First-principles data

LaCo4Ge6 (I-42m) / r²SCAN / shear modulus G: 65.6 GPa / modulus of elasticity: 170 GPa / Poisson's coefficient ν: 0.29 / crystal density: 7.86 g cm⁻³ / B: 136 GPa / universal anisotropic index: 1.7
alpha-LuAlB4 / r²SCAN / shear modulus G: 160 GPa / modulus of elasticity: 374 GPa / Poisson's coefficient ν: 0.17 / crystal density: 6.95 g cm⁻³ / B: 184 GPa / universal anisotropic index: 0.77
Th3In5 (Cmcm) / r²SCAN / shear modulus G: 33.6 GPa / modulus of elasticity: 88.2 GPa / Poisson's coefficient ν: 0.31 / crystal density: 9.49 g cm⁻³ / B: 78.0 GPa / universal anisotropic index: 0.08
TaNi2Al5 (I4/mmm) / r²SCAN / shear modulus G: 97.0 GPa / modulus of elasticity: 241 GPa / Poisson's coefficient ν: 0.24 / crystal density: 6.55 g cm⁻³ / B: 154 GPa / universal anisotropic index: 0.20
BaAl2O(BO3)2 (R32) / r²SCAN / shear modulus G: 29.5 GPa / modulus of elasticity: 80.2 GPa / Poisson's coefficient ν: 0.36 / crystal density: 3.02 g cm⁻³ / B: 94.2 GPa / universal anisotropic index: 3.8
LaRuIrGa2 (I-4m2) / r²SCAN / shear modulus G: 44.6 GPa / modulus of elasticity: 119 GPa / Poisson's coefficient ν: 0.34 / crystal density: 10.1 g cm⁻³ / B: 122 GPa / universal anisotropic index: 0.44
Ag3GeF9 (C2/c) / r²SCAN / shear modulus G: 15.9 GPa / modulus of elasticity: 41.5 GPa / Poisson's coefficient ν: 0.31 / crystal density: 4.91 g cm⁻³ / B: 32.6 GPa / universal anisotropic index: 2.0
TaPd4Cu3 (I4/mmm) / r²SCAN / shear modulus G: 66.1 GPa / modulus of elasticity: 177 GPa / Poisson's coefficient ν: 0.34 / crystal density: 11.8 g cm⁻³ / B: 184 GPa / universal anisotropic index: 0.89
Sc2CoIr (Fm-3m) / r²SCAN / shear modulus G: 71.5 GPa / modulus of elasticity: 183 GPa / Poisson's coefficient ν: 0.28 / crystal density: 8.77 g cm⁻³ / B: 139 GPa / universal anisotropic index: 0.00
Bi2CoTiO6 (R3) / r2SCAN+U / shear modulus G: 36.0 GPa / modulus of elasticity: 96.9 GPa / Poisson's coefficient ν: 0.34 / crystal density: 8.11 g cm⁻³ / B: 96.6 GPa / universal anisotropic index: 3.1
Y3RuGa3 (C2/m) / r²SCAN / shear modulus G: 35.0 GPa / modulus of elasticity: 91.8 GPa / Poisson's coefficient ν: 0.31 / crystal density: 6.25 g cm⁻³ / B: 81.1 GPa / universal anisotropic index: 2.1
Cd3BeSe4 (P-43m) / r2SCAN+rVV10 / shear modulus G: 20.2 GPa / modulus of elasticity: 54.5 GPa / Poisson's coefficient ν: 0.35 / crystal density: 5.48 g cm⁻³ / B: 59.5 GPa / universal anisotropic index: 0.74